DFT results

monoclinic OsNbO4 (Pc) was studied in r2SCAN, where its volumetric mass density equals 8.59 g cm⁻³, its atomization energy per atom equals 6.33 eV per atom and its total DOS at the Fermi energy equals 0.074 per eV per atom.

Fe21Al9O40 (C2) was studied in r²SCAN+U, where its volumetric mass density equals 4.78 g cm⁻³ and its signed distance to the hull of all other phases (positive above) equals 30 meV per atom.

Within r²SCAN+U, triclinic Au2ZrTiO5 (P-1) is found to have a volumetric mass density of 8.05 g cm⁻³ and a signed distance to the hull of all other phases (positive above) of 113 meV per atom.

Ag4P3 (P-1) (no spin) was studied in r²SCAN+rVV10, where its volumetric mass density equals 6.86 g cm⁻³, its atomization energy per atom equals 3.32 eV per atom and its total DOS at the Fermi energy equals 0.139 per eV per atom.

Within r2SCAN, tetragonal CrNi2Ir (I-4m2) is found to have a volumetric mass density of 12.57 g cm⁻³, a signed distance to the hull of all other phases (positive above) of 42 meV per atom, an atomization energy per atom of 5.06 eV per atom and a total DOS at the Fermi energy of 0.79 per eV per atom.

rhombohedral NdHfAl2 (R3m) was studied in r2SCAN, where its volumetric mass density equals 7.29 g cm⁻³, its signed distance to the hull of all other phases (positive above) equals 107 meV per atom and its total DOS at the Fermi energy equals 0.53 per eV per atom.

rhombohedral Ti3CdC2 (R-3m) was studied in r2SCAN, where its volumetric mass density equals 5.80 g cm⁻³, its signed distance to the hull of all other phases (positive above) equals 27 meV per atom, its atomization energy per atom equals 5.82 eV per atom and its total DOS at the Fermi energy equals 0.43 per eV per atom.

NbO(SeO3)F (Pca21) was studied in r²SCAN+rVV10, where its volumetric mass density equals 4.36 g cm⁻³, its signed distance to the hull of all other phases (positive above) equals -14 meV per atom and its atomization energy per atom equals 5.22 eV per atom.

Within r²SCAN+rVV10, orthorhombic vanadia (V2O5) (Cmm2) (NSP calculation) is found to have a volumetric mass density of 3.55 g cm⁻³ and an atomization energy per atom of 5.90 eV per atom. Experiment gives V2O5 (Pmmn) a cohesive energy of 5.68 eV per atom (atomization enthalpy at 298 K, from measured heats, thermochemical cycle). Experiment gives V2O5 (orthorhombic, Pmmn) a density of 3.35 g/cm³ (theoretical density).

trigonal InAlSe2S (P3m1) was studied in r²SCAN+rVV10, where its volumetric mass density equals 4.56 g cm⁻³, its signed distance to the hull of all other phases (positive above) equals 80 meV per atom and its atomization energy per atom equals 3.82 eV per atom.

Within r2SCAN, HfTaN3 (R3c) is found to have a volumetric mass density of 11.09 g cm⁻³, a signed distance to the hull of all other phases (positive above) of 39 meV per atom and an atomization energy per atom of 7.25 eV per atom.

Within r²SCAN+rVV10, Ag3ZrNbS5 (P-1) is found to have a volumetric mass density of 5.58 g cm⁻³, a signed distance to the hull of all other phases (positive above) of 15 meV per atom, an atomization energy per atom of 4.70 eV per atom and a total DOS at the Fermi energy of 0.07 per eV per atom.